Q: What does HISS give for a (10-10)-oriented Mg6AuBi2 surface (P-62m) (19.8 Å film)?
A: The DOS near EF (about ±0.2 eV) is 0.115 states/eV per atom.

Q: What does DFT-PBEsol give for a (110)-oriented Fe4Pt3Ni surface (P4/mmm) (5.6 Å film)?
A: The DOS near EF (about ±0.2 eV) is 0.991 states/eV per atom, the degree of spin polarisation around EF is -55.46 % and the largest local spin magnetic moment μ_spin is 3.192 μ_B.

Q: What does OFR2 give for the (0001) facet of potassium hexachloroniobate(IV) (K2NbCl6) (P-3m1) (11.3 Å film)?
A: The DOS near EF (about ±0.2 eV) is 1.164 states/eV per atom.

Q: What does DFT-PBEsol give for a (010)-oriented Ta11Nb surface (Cmmm) (20.9 Å film)?
A: The DOS near EF (about ±0.2 eV) is 1.308 states/eV per atom.

Task: estimate the v2-sregTM result for a (10-11)-oriented AlB2-type tantalum diboride surface (P6/mmm) (4.1 Å film).
Answer: DOS near EF (about ±0.2 eV) 0.244 states/eV per atom

Task: estimate the SG4 result for CrMoCN (P-3m1).
Answer: DOS near EF (about ±0.2 eV) 0.400 states/eV per atom

Task: estimate the DFT (LDA) result for Hf4Pd (I4/mmm).
Answer: DOS near EF (about ±0.2 eV) 1.045 states/eV per atom

Task: estimate the DFT (LDA) result for a (010) film of RuSnSe (about 9 Å thick (on the ordered crystal's own axes), with Te for the outermost Se).
Answer: DOS near EF (about ±0.2 eV) 0.680 states/eV per atom

Q: What does DFT-PBEsol give for a (110)-oriented TiV2Ir surface (Ama2) (7.8 Å film)?
A: The DOS near EF (about ±0.2 eV) is 1.331 states/eV per atom.

Q: What does DFT-PBEsol give for a (001)-oriented A15 elemental iron surface (7.2 Å film)?
A: The DOS near EF (about ±0.2 eV) is 1.103 states/eV per atom, the degree of spin polarisation around EF is 3.00 % and the largest local spin magnetic moment μ_spin is 2.905 μ_B.

Q: What does vdW-DF2 give for a (11-20)-oriented Ru3RhCo3 surface (R3m) (6.5 Å film)?
A: The DOS near EF (about ±0.2 eV) is 1.351 states/eV per atom, the degree of spin polarisation around EF is -8.50 % and the largest local spin magnetic moment μ_spin is 1.728 μ_B.

Q: What does DFT-r2SCAN give for a (101)-oriented film of ZrCo2Ni4 (about 11 Å thick (on the ordered crystal's own axes), with Au for the outermost Ni) (remark: doubtful: the cell isn't fully relaxed)?
A: The DOS near EF (about ±0.2 eV) is 0.737 states/eV per atom, the degree of spin polarisation around EF is -36.52 % and the largest local spin magnetic moment μ_spin is 1.968 μ_B.